DFT results

Crystal, Space group, System, Theory, Site spin magnetisation (Voronoi-cell integration) [electrons]
monoclinic HfO2, P21/c, "Ba_Hf–W_Hf center, charge -1, spin 1/2, about C1 symmetry, nucleus: Hf with 7 O at 2.04 to 2.30 Å, 3.4 Å from the atom with the most spin", r2SCAN on HSE06 geometries, 0.007